Simulation summary

Task: estimate the AM05 result for Cu (copper) (Fm3̄m).
Answer: density of states within about 0.2 eV of the Fermi level 0.302 states/eV per atom and mean Fermi velocity 10.77 10⁵ m/s

Q: What does DFT (PBEsol) give for ZrTiSi₂(100) surface (Pmn2₁) (5.6 Å thin film)?
A: The density of states within about 0.2 eV of the Fermi level is 0.552 states/eV per atom.

Task: estimate the optB88-vdW result for HfZr₂Ti₃N₆(100) surface (C2/m) (9.3 Å thin film).
Answer: density of states within about 0.2 eV of the Fermi level 0.385 states/eV per atom

Task: estimate the DFT (PBEsol) result for SnPbGe₂ (Pmn2₁) (remark: doubtful).
Answer: density of states within about 0.2 eV of the Fermi level 0.113 states/eV per atom

Q: What does RPBE give for MgPb(001) surface (C2/m) (5.4 Å thin film)?
A: The density of states within about 0.2 eV of the Fermi level is 0.580 states/eV per atom.

Task: estimate the DFT (r2SCAN) result for CoNi₂Si₆ (Immm).
Answer: density of states within about 0.2 eV of the Fermi level 0.138 states/eV per atom

Task: estimate the DFT (PBE) result for fcc nickel(110) surface (6.2 Å thin film).
Answer: density of states within about 0.2 eV of the Fermi level 1.803 states/eV per atom, spin polarisation near the Fermi level -80.20 % and largest spin moment on one atom 0.769 μB

Q: What does DFT (PBE) give for a slab cut parallel to the (112̄0) plane of CoNiSi₄ (thickness ≈ 9 Å, indexed as {110} in the underlying cubic cell, Pt substituted for the outermost Co)?
A: The density of states within about 0.2 eV of the Fermi level is 0.277 states/eV per atom.

Q: What does r2SCAN+D3(BJ) give for an ultrathin sheet of WMoTe₄ (Pmn2₁) (2 monolayers)?
A: The density of states within about 0.2 eV of the Fermi level is 0.159 states/eV per atom.

Task: estimate the DFT (PBE) result for the (11-20) surface of HfZrN2 (P-6m2) (7.8 Å film).
Answer: density of states within about 0.2 eV of the Fermi level 0.526 states/eV per atom

Task: estimate the DFT (PBE) result for Ti₃HfCN₃ (R3m).
Answer: density of states within about 0.2 eV of the Fermi level 0.361 states/eV per atom

Q: What does DFT (LDA) give for NiSnAs₂ (R3m)?
A: The density of states within about 0.2 eV of the Fermi level is 0.630 states/eV per atom and the mean Fermi velocity is 5.101 10⁵ m/s.

Task: estimate the RPBE result for the (100) facet of YNi₂B₂C (yttrium nickel borocarbide) (I4/mmm) (5.3 Å thin film).
Answer: density of states within about 0.2 eV of the Fermi level 0.515 states/eV per atom

Q: What does DFT (LDA) give for InPN₂ (P3m1)?
A: The density of states within about 0.2 eV of the Fermi level is 0.224 states/eV per atom and the mean Fermi velocity is 4.756 10⁵ m/s.

Task: estimate the DFT (PBEsol) result for the (110) surface of WP2 (C2/m) (11.6 Å film).
Answer: density of states within about 0.2 eV of the Fermi level 0.468 states/eV per atom

Q: What does DFT (PBEsol) give for the (10-10) surface of TaCr2 (P63/mmc) (12.6 Å film) (remark: doubtful)?
A: The density of states within about 0.2 eV of the Fermi level is 1.146 states/eV per atom.

Task: estimate the PW91 result for FeSi-type manganese monosilicide(001) surface (6.8 Å thin film).
Answer: density of states within about 0.2 eV of the Fermi level 0.592 states/eV per atom, spin polarisation near the Fermi level -34.97 % and largest spin moment on one atom 2.735 μB

Q: What does DFT (PBE) give for TiGeSi(100) surface (Fdd2) (6.1 Å thin film)?
A: The density of states within about 0.2 eV of the Fermi level is 0.767 states/eV per atom.

Task: estimate the DFT (PBEsol) result for TiNbMo₂ (Imm2).
Answer: density of states within about 0.2 eV of the Fermi level 0.883 states/eV per atom and mean Fermi velocity 4.158 10⁵ m/s

Q: What does DFT (PBE) give for IrNiGe₂(010) surface (P2₁/m) (3.6 Å thin film)?
A: The density of states within about 0.2 eV of the Fermi level is 0.654 states/eV per atom.

Q: What does DFT (PBE) give for CuAl₇(010) surface (Cmmm) (11.5 Å thin film) (remark: doubtful: the k-mesh, or the interpolation on it, may be too coarse)?
A: The density of states within about 0.2 eV of the Fermi level is 0.415 states/eV per atom.

Q: What does rSCAN give for the (0001) facet of In (indium) (P6₃/mmc) (8.1 Å thin film)?
A: The density of states within about 0.2 eV of the Fermi level is 0.469 states/eV per atom.

Task: estimate the DFT (r2SCAN) result for a slab cut parallel to the (110) plane of RuIrSi₂ (about 15 Å thick, with palladium in place of the outermost ruthenium).
Answer: density of states within about 0.2 eV of the Fermi level 0.212 states/eV per atom

Task: estimate the DFT (PBEsol) result for Ni₂GeSi (Pmm2).
Answer: density of states within about 0.2 eV of the Fermi level 0.321 states/eV per atom and mean Fermi velocity 5.725 10⁵ m/s